{"formula": "ordered Cd0.6Hg0.4Te", "sg": "Cm", "case": "neutral Cd_i defect, supercell of 30 atoms", "xc": "hybrid DFT (HSE06)", "greatest distance moved by any host atom [angstrom]": 2.741}